crystal  space group  case  method  remark  result  experiment
BaSrZrTiO6  Pmmm  -0.8% uniaxial strain along [010]  CHGNet 0.3.0 (machine-learned potential)  -  volume 13.8 Å³ per atom  -
PbO  -  nanosheet  DFT-HSE06  -  ionization potential 5.25 eV  -
cubic Sr₂RuFeO₆  #225  -  DFT-r2SCAN  -  shear modulus (Hill average) 93.40 GPa; Young's modulus (Hill average) 236.9 GPa; elastic constant C11 295.9 GPa; elastic constant C12 107.6 GPa; elastic constant C44 92.88 GPa; largest spin moment on one atom 3.854 μB  -
LiSbO3  R-3  -  WC  -  calculated band gap 3.11 eV  -
tetragonal Ga₂AlPAs₂  #119  -  HSE06@PBE  -  calculated smallest direct gap 2.145 eV  -
rhombohedral NaAgClBr  #160  biaxially strained by +1% in the (0001) plane  PBE+D3  without LO-TO splitting  top optical phonon 169 cm⁻¹  -
monoclinic Pb₂SSe  #10  -  DFT-PBEsol  without LO-TO splitting  top optical phonon 208 cm⁻¹  -
In₂GaSe₃  -  nanosheet, uniaxially strained by +0.5% along a shortest lattice vector  DFT-PBEsol  -  mean electron mass 0.17 electron masses  -
trigonal InGaPAs  #156  under 2 GPa  GFN1-xTB (tight binding)  -  volume 23.7 Å³ per atom  -
orthorhombic TiSiTaC₃  #21  -  DFT-PBE  -  energy of formation 0.00 eV per atom  -
TiTaN2  P4/mmm  -  LAK  doubtful: it includes the strain energy of another functional's geometry  energy of formation -1.36 eV per atom  -
orthorhombic W₂MoSi₆  #21  biaxially strained by +2% in the (001) plane  PET-OMAD-S (machine-learned potential)  -  volume 13.6 Å³ per atom  -
tetragonal TaMoCo₆  #123  -  DFT-PBE  -  energy of formation -0.13 eV per atom  -
BiFeO3  R3m  -  RPBE  -  density of states within about 0.2 eV of the Fermi level 0.551 states/eV per atom; spin polarisation near the Fermi level -60.00 %; largest spin moment on one atom 2.860 μB  BiFeO3 (R3c): ordered moment = 3.75 μB (for Fe)
orthorhombic NiZnO₄  #38  constrained to the NiCdO₄ lattice  DFT (LDA)  -  density of states within about 0.2 eV of the Fermi level 0.570 states/eV per atom; largest spin moment on one atom 0.001 μB  -
monoclinic HfZr₅N₆  #12  -  DFT-PBEsol  -  shortest distance from Zr to its first shell of neighbours 2.270 Å; longest distance from Zr to its first shell of neighbours 2.305 Å  -
hexagonal TiNbN₂  #187  constrained to the TiMoN₂ lattice  DFT-PBEsol  -  density of states within about 0.2 eV of the Fermi level 0.572 states/eV per atom; mean Fermi velocity 2.601 10⁵ m/s  -
monoclinic NiCoB₂  #11  -1% axial strain in the [100] direction  DFT-PBEsol  -  volume 7.7 Å³ per atom  -
hexagonal NbP  #194  -  MACE-MPA-0 (machine-learned potential)  -  volume 15.6 Å³ per atom  -
orthorhombic Sr₃Sb₄  #43  -  DFT-PBEsol  -  calculated band gap 0.16 eV  -
Ba2ZnMoO6  Fm-3m  -2.25% biaxial strain in the (001) plane  HSE06@PBE  -  calculated band gap 4.01 eV  -
Mo₂SSe₃  -  nanosheet, under an in-plane biaxial strain of -0.8%  HSE06@PBE  -  calculated smallest direct gap 2.024 eV  -
Si-I  -  -  DFT-PBE  -  shear modulus (Hill average) 64.29 GPa; Young's modulus (Hill average) 154.8 GPa; elastic constant C11 153.3 GPa; elastic constant C12 54.15 GPa; elastic constant C44 76.47 GPa  shear modulus = 65.97 GPa (298 K, quasi-isotropic), Young's modulus = 161 GPa (polycrystal, approximate value), C11 = 165.7 GPa (cubic, single crystal), C12 = 63.9 GPa (diamond, single crystal, pure), C44 = 79.6 GPa (single crystal, 298 K, adiabatic)
W2CoNiSi2  R-3m  -  SevenNet-l3i5 (machine-learned potential)  -  elastic constant C44 57.76 GPa; Poisson's ratio (Hill average) 0.412; longitudinal speed of sound in a polycrystal 4.479 km/s; transverse speed of sound in a polycrystal 1.735 km/s; elastic Debye temperature 239.4 K  -